Simulation summary

DFT-r2SCAN predicts that the H-H pair (interstitial H) in molybdenum (Mo) in Im-3m (separated by 2.75 Å, 1 host atom adjacent to both, 4 Mo around each H, 108-site supercell) (remark: not checked against measurements) has a pair binding energy (positive when binding is favorable) of 0.003 eV.
PBEsol on rescaled r²SCAN geometries predicts that the Cu-F pair (Cu on Ru's site and F off-centre on a vacant Ru site) in ruthenium metal (Ru) in P6_3/mmc (separated by 2.23 Å, their lattice sites by 2.65 Å, 2 host atoms adjacent to both, 2 Ru around F, 96-site supercell) (remark: the same calculation in r2SCAN missed its lab check on indium's pairs in Cu and Ag; may include binding to the vacancy beside F) has a pair binding energy (positive when binding is favorable) of 0.501 eV.